Simulation summary

Task: estimate the PBEsol+SOC result for BaRu3Cu2 [P6/mmm].
Answer: average DOS within approximately ±0.2 eV of the Fermi level 1.193 states/eV per atom

Q: What does r2SCAN give for Al4NiCo2 [R-3m, #166]?
A: The incompressibility is 159 GPa.

Q: What does PBEsol give for Mg2CuAlSe4 [I-42m]?
A: The incompressibility is 58 GPa.

Task: estimate the PET-OMat-S (machine-learned potential) result for Cd3Au2Y3 [P-62m, #189].
Answer: Hill-averaged shear modulus GH 24.47 GPa, E_VRH 65.08 GPa, c11 95.23 GPa, c12 56.49 GPa, c13 46.95 GPa and c33 85.51 GPa

Task: estimate the HSE06 result for CuPt3Co3 [Cm, #8].
Answer: net spin moment 1.01 μB/atom

Q: What does r2SCAN give for In3Sb2As [I4/mmm] (-0.8% uniaxial strain along [110])?
A: The avg. transverse strain εT is 0.154 %.

Q: What does WC give for RbIF [I4/mmm] (on the lattice of CsIF)?
A: The c44 is 2.02 GPa.

Q: What does HSE06 give for ordered Cd0.8Zn0.2S0.2Te0.2Se0.6 [C2, #5]?
A: The calculated minimum direct energy gap is 1.515 eV.